1. BiAuO$_5$S (P2$_1$/c): r2SCAN+rVV10 formation energy from the elements -1.14 eV/atom
2. ScSnSbS5 (P21/m): HSE06+D3 formation energy from the elements -0.94 eV/atom
3. Bi$_2$Ag$_3$Cs$_3$ (R-3m): r2SCAN meta-GGA formation energy from the elements -0.35 eV/atom
4. Zn3(PO4)2 (P-1): r2SCAN meta-GGA formation energy from the elements -2.12 eV/atom; vs experimental value: Zn3(PO4)2 (phase not stated): formation enthalpy = -2892 kJ/mol (298 K)
5. AuIrO4 (C2/m): r2SCAN meta-GGA formation energy from the elements -0.48 eV/atom
6. Ag$_4$BaO$_3$ (P-1): r2SCAN meta-GGA formation energy from the elements -0.85 eV/atom
7. TiFe$_2$BaO$_6$ (Cm): r2SCAN+U formation energy from the elements -2.48 eV/atom
8. PdNi$_3$Sb$_3$ (P-3m1): r2SCAN+rVV10 formation energy from the elements -0.20 eV/atom
9. CoPSe (P2$_1$3): r2SCAN meta-GGA formation energy from the elements -0.44 eV/atom
10. Zn$_2$MgO$_3$ (Cmc2$_1$): r2SCAN meta-GGA formation energy from the elements -2.05 eV/atom
11. BiRuO5 (Cc): r2SCAN+rVV10 formation energy from the elements -0.92 eV/atom
12. Ag$_3$As$_2$ (R-3m): r2SCAN+rVV10 formation energy from the elements 0.24 eV/atom
13. HgCu$_2$SiTe$_2$S$_2$ (C2): r2SCAN meta-GGA formation energy from the elements -0.29 eV/atom
14. Mo3PN4 (Cm): r2SCAN+rVV10 formation energy from the elements -0.42 eV/atom
15. In$_7$Ge$_3$ (I-4m2): r2SCAN meta-GGA formation energy from the elements 0.14 eV/atom
16. KTeCl$_6$ (C2/c): r2SCAN+rVV10 formation energy from the elements -1.09 eV/atom
17. K$_6$RbCs$_2$P$_3$ (P-3m1): LAK formation energy from the elements -0.32 eV/atom
18. ZrAlScSe$_5$ (P2$_1$/m): r2SCAN+rVV10 formation energy from the elements -1.51 eV/atom
19. FeNi4 (I4/m): r2SCAN meta-GGA formation energy from the elements -0.06 eV/atom
20. Hf2MoC3 (P-3m1): r2SCAN meta-GGA formation energy from the elements -0.71 eV/atom
21. PtMgLa$_2$Se$_5$ (Pc): r2SCAN+rVV10 formation energy from the elements -1.68 eV/atom
22. WAsO$_4$ (P-1): r2SCAN+rVV10 formation energy from the elements -1.87 eV/atom
23. Fe$_{19}$Zn$_4$O$_{32}$ (Cm): r2SCAN+U formation energy from the elements -1.66 eV/atom
24. Ti$_5$Si$_2$O (Pnma): r2SCAN meta-GGA formation energy from the elements -1.23 eV/atom
25. Pd$_{13}$Co$_2$Ti$_2$Hf$_3$ (C2/m): r2SCAN meta-GGA formation energy from the elements -0.67 eV/atom
26. YZrSiO$_8$P (I-4m2): r2SCAN meta-GGA formation energy from the elements -3.33 eV/atom
27. Ni$_2$CuBiO$_6$ (Ibca): r2SCAN+U+rVV10 formation energy from the elements -0.96 eV/atom
28. Ti$_4$Te$_5$ (C2/m): r2SCAN+rVV10 formation energy from the elements -0.85 eV/atom
29. Bi$_2$CaSiO$_6$ (P2$_1$/c): r2SCAN meta-GGA formation energy from the elements -2.28 eV/atom
30. ScMn2LiRb3F11 (P4/nmm, no. 129): r2SCAN+U formation energy from the elements -3.29 eV/atom
31. Mg3O2(TeO3) (P21): r2SCAN+rVV10 formation energy from the elements -2.36 eV/atom
32. ScB$_3$S$_6$ (P2$_1$/c): r2SCAN+rVV10 formation energy from the elements -0.90 eV/atom